DFT results

Compound & Space group & Case & Method & Calculated band gap [eV] \\
\hline
ordered Rb₀.₈K₀.₂I & I4/mmm & - & hybrid DFT (HSE06) & 4.79 \\
C7 Ge1 Si1 Sn1 & Cm & - & GW (G0W0 from r2SCAN) & 0.84 \\
ordered Mg₀.₅Zn₀.₅SiO₃ & C2/c & (001) facet, d_slab = 9.9 Å & r2SCAN+D3(BJ) & 3.02 \\
C1 Mn2 Sc2 Si2 & I4/mmm & (100) facet, d_slab = 5.7 Å & hybrid DFT (HSE06) & 0.00 \\